Computed values

A manganese substitutional on magnesium (Mn(Mg)) in Mg3Pd2AuGa3 [#189] (substituted fraction x = 1/9) was studied in r²SCAN, where its electronic DOS in a window of about ±0.4 eV centered on the Fermi energy equals 0.302 states/eV per atom, its spin polarization ratio near the Fermi energy equals -0.76 %, its total spin moment per cell equals 4.282 Bohr magnetons and its maximum atom-resolved spin moment equals 4.253 Bohr magnetons.
Au substituting for Cu in CoAg2Cu [Cm] (1 in 9) was studied in GGA-PBEsol, where its electronic DOS in a window of about ±0.4 eV centered on the Fermi energy equals 0.702 states/eV per atom, its spin polarization ratio near the Fermi energy equals -58.41 %, its total spin moment per cell equals 15.03 Bohr magnetons and its maximum atom-resolved spin moment equals 1.758 Bohr magnetons.
In substituting for Ag in Au3Ag2Sn2 [C2/m] (1 in 8) was studied in HSE, where its electronic DOS in a window of about ±0.4 eV centered on the Fermi energy equals 0.259 states/eV per atom.
Within GGA-PBEsol, a neutral vacancy on the antimony sublattice (V(Sb)) in Zr4GaSb [#124] (24-atom simulation cell) is found to have an electronic DOS in a window of about ±0.4 eV centered on the Fermi energy of 0.845 states/eV per atom.
Within DFT-LDA, Al substituting for Co (site 4 of 4) in MnFe2Co2 [P3m1] (25% Al) is found to have an electronic DOS in a window of about ±0.4 eV centered on the Fermi energy of 1.352 states/eV per atom, a spin polarization ratio near the Fermi energy of 4.88 %, a total spin moment per cell of 3.803 Bohr magnetons and a maximum atom-resolved spin moment of 1.450 Bohr magnetons.
Y3WO7 [C2221] was studied in GGA-PBEsol, where its electronic DOS in a window of about ±0.4 eV centered on the Fermi energy equals 0.268 states/eV per atom.
GdRu4Sn6 [#121] was studied in r²SCAN, where its electronic DOS in a window of about ±0.4 eV centered on the Fermi energy equals 0.545 states/eV per atom, its spin polarization ratio near the Fermi energy equals -0.75 % and its maximum atom-resolved spin moment equals 6.819 Bohr magnetons.
Within r²SCAN, a neutral vacancy on the platinum sublattice (V(Pt)) in MgTiPtPd [#216] (32-atom simulation cell) is found to have an electronic DOS in a window of about ±0.4 eV centered on the Fermi energy of 0.688 states/eV per atom.
A neutral Mg-on-Zr antisite (12-fold site) in MgZr6Bi2 [P31m] (27-atom cell) was studied in GGA-PBEsol, where its electronic DOS in a window of about ±0.4 eV centered on the Fermi energy equals 0.829 states/eV per atom.
Mg substituting for In in Cu2In [Fd-3m] (1 in 8) was studied in vdW-DF-cx (remark: doubtful), where its electronic DOS in a window of about ±0.4 eV centered on the Fermi energy equals 0.330 states/eV per atom.
Within rVV10, a chlorine substitutional on sulfur (Cl(S)) (site 2 of 3) in V2Pt2S3Se5 [#8] (substituted fraction x = 1/6) (remark: doubtful: it relaxed to a cell whose proportions differ from the given one's by over 8%) is found to have an electronic DOS in a window of about ±0.4 eV centered on the Fermi energy of 0.482 states/eV per atom, a spin polarization ratio near the Fermi energy of 50.02 %, a total spin moment per cell of 4.555 Bohr magnetons and a maximum atom-resolved spin moment of 1.694 Bohr magnetons.
Within r2SCAN+SOC, In substituting for Au in BaMg2AuSi [I4mm] (1 in 5) is found to have an electronic DOS in a window of about ±0.4 eV centered on the Fermi energy of 0.374 states/eV per atom.